Computed values

With the Boltzmann equation for a metal (r2SCAN, scaled by Ziman's formula, with PBEsol's spin-orbit correction), we obtain for Sc5SbSe5 (space group C2/m, #12) a r2SCAN Ziman electron-phonon resistivity at 77 K, SOC-corrected where applicable of 4.82 micro-ohm cm. Calculations on Fe2Ni7 (space group P-31m, #162) with DFT-r2SCAN yield an incompressibility of 207 GPa. Calculations on Hg2SnGeAs4 (space group I-4, #82) with r2SCAN+rVV10 yield an incompressibility of 61 GPa. Calculations on Nb2Se (space group C2/m) with DFT-r2SCAN yield a ρph(300 K) along the best-conducting direction (r2SCAN) of 89.27 micro-ohm cm.